DFT results

rev-vdW-DF2 on r2SCAN+rVV10 geometries predicts that one Cu atom on free-standing monolayer h-BN with a single B vacancy whose 3 rim atoms are replaced by O (remark: the same calculation in r2SCAN+rVV10 missed its lab check) has a binding energy (at its deepest site, against the free atom, positive if bound) of 0.28 eV, an energy relative to the free atom (at the transition state for passing through) of 2.15 eV, an energy relative to an adatom on the pristine sheet (at its deepest site) of 0.06 eV and an energy relative to an adatom on the pristine sheet (at the transition state for passing through) of 2.50 eV.
RPBE on rescaled r2SCAN geometries gives the F_Cu-O_i pair in Cu in #225 (108-site supercell, pair separation 2.73 Å, 2 common host neighbors, O coordinated by 6 Cu) (remark: not checked against measurements; the interaction reaches far, so further shells and periodic images may matter) a binding energy (positive if they attract) of 0.301 eV.
rev-vdW-DF2 on r2SCAN+rVV10 geometries gives single Fe atom on suspended single-layer InSe with one V_Se in the top face (remark: the same calculation in r2SCAN+rVV10 missed its lab check) a binding energy (at its deepest site, against the free atom, positive if bound) of 3.99 eV, an energy relative to the free atom (at the transition state for passing through) of -2.03 eV, an energy relative to an adatom on the pristine sheet (at its deepest site) of -1.97 eV and an energy relative to an adatom on the pristine sheet (at the transition state for passing through) of -0.01 eV.
PBEsol on rescaled r2SCAN geometries predicts that the W_Al-N_i pair in Al in #225 (supercell: 108 sites, separation: 2.08 Å, shared host neighbors: none, Al neighbors of N: 3) (remark: not checked against measurements; takes r2SCAN's k-mesh correction, which is too large for this functional; the interaction reaches far, so further shells and periodic images may matter) has a binding energy (positive if they attract) of -0.649 eV.
rev-vdW-DF2 predicts that one Mn atom on free-standing monolayer 1H-NbS2 with two S vacancies, one in each face and as close as they can be (remark: the same calculation in r2SCAN+rVV10 missed its lab check) has a binding energy (at its deepest site, against the free atom, positive if bound) of 3.56 eV, an energy relative to the free atom (at the transition state for passing through) of -1.76 eV, an energy relative to bulk Mn (at its deepest site) of 0.38 eV, an energy relative to bulk Mn (at the transition state for passing through) of 2.18 eV, an energy relative to an adatom on the pristine sheet (at its deepest site) of 0.45 eV and an energy relative to an adatom on the pristine sheet (at the transition state for passing through) of 2.25 eV.
RPBE on r2SCAN+rVV10 geometries predicts that a lone Cr atom on free-standing graphene with a N–O alternately co-doped double vacancy (4 rim atoms substituted) (remark: the same calculation in r2SCAN+rVV10 missed its lab check) has a binding energy (at its deepest site, against the free atom, positive if bound) of 2.53 eV and an energy relative to an adatom on the pristine sheet (at its deepest site) of -2.57 eV.
rev-vdW-DF2 on r2SCAN+rVV10 geometries predicts that an isolated Cd atom on unsupported graphene with a tetravacancy centred on one C site, its three neighbours also missing (remark: the same calculation in r2SCAN+rVV10 missed its lab check) has a binding energy (at its deepest site, against the free atom, positive if bound) of 0.15 eV and an energy relative to an adatom on the pristine sheet (at its deepest site) of -0.01 eV.
rev-vdW-DF2 on r2SCAN+rVV10 geometries predicts that one Mo adatom on free-standing monolayer 1H-MoS₂ with two S vacancies, one per face at the closest possible separation, under 6% biaxial tensile strain (remark: the same calculation in r2SCAN+rVV10 missed its lab check) has a binding energy (at its deepest site, against the free atom, positive if bound) of 5.73 eV, an energy relative to the free atom (at the transition state for passing through) of -4.81 eV, an energy relative to an adatom on the pristine sheet (at its deepest site) of -3.49 eV and an energy relative to an adatom on the pristine sheet (at the transition state for passing through) of -2.57 eV.
r2SCAN+rVV10 predicts that one antimony atom on an unsupported, defect-free monolayer of InSe (remark: this method missed its lab check) has a binding energy (at its deepest site, against the free atom, positive if bound) of 0.23 eV, an energy relative to the free atom (at the transition state for passing through) of 0.96 eV, an energy relative to bulk Sb (at its deepest site) of 2.56 eV and an energy relative to bulk Sb (at the transition state for passing through) of 3.75 eV.
HSE06+rVV10 on r2SCAN+rVV10 geometries gives single Sb atom on freestanding 1H-phase WSe₂ monolayer with two Se vacancies on opposite faces at nearest sites (remark: the same calculation in r2SCAN+rVV10 missed its lab check) a binding energy (at its deepest site, against the free atom, positive if bound) of 3.18 eV, an energy relative to the free atom (at the transition state for passing through) of -0.73 eV, an energy relative to an adatom on the pristine sheet (at its deepest site) of -2.87 eV and an energy relative to an adatom on the pristine sheet (at the transition state for passing through) of -0.42 eV.
RPBE on r2SCAN+rVV10 geometries gives Nb single atom on defective free-standing 1H-WS₂ monolayer with a four-atom vacancy (1 W + 3 neighbouring S) cut from the upper side (remark: the same calculation in r2SCAN+rVV10 missed its lab check) a binding energy (at its deepest site, against the free atom, positive if bound) of 8.33 eV, an energy relative to the free atom (at the transition state for passing through) of -7.48 eV, an energy relative to an adatom on the pristine sheet (at its deepest site) of -6.73 eV and an energy relative to an adatom on the pristine sheet (at the transition state for passing through) of -5.88 eV.
rev-vdW-DF2 predicts that one Ga atom on free-standing pristine monolayer 1H-NbS2 (remark: the same calculation in r2SCAN+rVV10 missed its lab check) has a binding energy (at its deepest site, against the free atom, positive if bound) of 3.43 eV, an energy relative to the free atom (at the transition state for passing through) of 0.73 eV, an energy relative to bulk Ga (at its deepest site) of -0.76 eV and an energy relative to bulk Ga (at the transition state for passing through) of 3.40 eV.
HSE06+rVV10 on r2SCAN+rVV10 geometries predicts that individual W atom on a free-standing 1H-MoS₂ membrane with a hole of one Mo atom and the six S atoms bonded to it (remark: the same calculation in r2SCAN+rVV10 missed its lab check; includes a lasting relaxation of the sheet; the empty opening is metastable; a lower state that displaces an atom of the sheet isn't counted) has a binding energy (at its deepest site, against the free atom, positive if bound) of 8.33 eV and an energy relative to an adatom on the pristine sheet (at its deepest site) of -6.49 eV.
r2SCAN+rVV10 predicts that isolated gallium atom on a free-standing hexagonal BN monolayer with a quadruple vacancy, formed by removing one B atom and the three atoms bonded to it (remark: this method missed its lab check) has a binding energy (at its deepest site, against the free atom, positive if bound) of 1.25 eV, an energy relative to bulk Ga (at its deepest site) of 1.78 eV and an energy relative to an adatom on the pristine sheet (at its deepest site) of -0.93 eV.
HSE06+rVV10 on r2SCAN+rVV10 geometries gives one Bi atom on a free-standing trigonal-prismatic (1H) WS₂ monolayer missing two adjacent S atoms from its upper face (remark: the same calculation in r2SCAN+rVV10 missed its lab check) a binding energy (at its deepest site, against the free atom, positive if bound) of 3.26 eV, an energy relative to the free atom (at the transition state for passing through) of 4.59 eV, an energy relative to an adatom on the pristine sheet (at its deepest site) of -2.94 eV and an energy relative to an adatom on the pristine sheet (at the transition state for passing through) of 4.91 eV.
RPBE on r2SCAN+rVV10 geometries predicts that one Cs atom on free-standing pristine hexagonal bilayer SiO2 (remark: the same calculation in r2SCAN+rVV10 missed its lab check) has a binding energy (at its deepest site, against the free atom, positive if bound) of 0.15 eV and an energy relative to the free atom (at the transition state for passing through) of 3.43 eV.
r2SCAN+rVV10 predicts that isolated zirconium atom on a free-standing hexagonal BN monolayer with a quadruple vacancy, formed by removing one N atom and the three atoms bonded to it (remark: this method missed its lab check) has a binding energy (at its deepest site, against the free atom, positive if bound) of 14.25 eV, an energy relative to bulk Zr (at its deepest site) of -8.29 eV and an energy relative to an adatom on the pristine sheet (at its deepest site) of -13.24 eV.
rev-vdW-DF2 on r2SCAN+rVV10 geometries gives Sn adatom on free-standing graphene with a hexavacancy (one six-membered ring missing) whose 6 rim atoms are replaced by N (remark: the same calculation in r2SCAN+rVV10 missed its lab check) a binding energy (at its deepest site, against the free atom, positive if bound) of 4.74 eV and an energy relative to an adatom on the pristine sheet (at its deepest site) of -4.27 eV.
r2SCAN+rVV10 predicts that one calcium atom on an unsupported, defect-free monolayer of InSe (remark: this method missed its lab check) has a binding energy (at its deepest site, against the free atom, positive if bound) of 2.94 eV and an energy relative to bulk Ca (at its deepest site) of -0.70 eV.
rev-vdW-DF2 on r2SCAN+rVV10 geometries predicts that single Zn atom on suspended single-layer GaSe with one V_Se in the top face (remark: the same calculation in r2SCAN+rVV10 missed its lab check; may not be converged; a lower state that displaces an atom of the sheet isn't counted) has a binding energy (at its deepest site, against the free atom, positive if bound) of 0.47 eV and an energy relative to an adatom on the pristine sheet (at its deepest site) of -0.35 eV.
r2SCAN+rVV10 predicts that one Pd atom on free-standing pristine monolayer 1H-MoS2 (remark: this method missed its lab check) has a binding energy (at its deepest site, against the free atom, positive if bound) of 2.65 eV and an energy relative to bulk Pd (at its deepest site) of 1.79 eV.
r2SCAN+rVV10 gives individual Ag atom on a free-standing 1H-WS₂ membrane with a hole of one W atom and the six S atoms bonded to it (remark: this method missed its lab check; the empty opening is metastable) a binding energy (at its deepest site, against the free atom, positive if bound) of 4.95 eV, an energy relative to bulk Ag (at its deepest site) of -1.78 eV and an energy relative to an adatom on the pristine sheet (at its deepest site) of -4.24 eV.
rev-vdW-DF2 on r2SCAN+rVV10 geometries gives one Au atom on a free-standing trigonal-prismatic (1H) WSe₂ monolayer missing two adjacent Se atoms from its upper face (remark: the same calculation in r2SCAN+rVV10 missed its lab check) a binding energy (at its deepest site, against the free atom, positive if bound) of 3.00 eV, an energy relative to the free atom (at the transition state for passing through) of 1.45 eV, an energy relative to an adatom on the pristine sheet (at its deepest site) of -2.14 eV and an energy relative to an adatom on the pristine sheet (at the transition state for passing through) of 2.31 eV.
r²SCAN predicts that the Al_Ir-N_i pair in Ir in #225 (4.22 Å pair in a 108-site cell, 1 host atom common to both first shells, N–Ir coordination number 4) (remark: not checked against measurements; the interaction reaches far, so further shells and periodic images may matter) has a binding energy (positive if they attract) of 0.087 eV.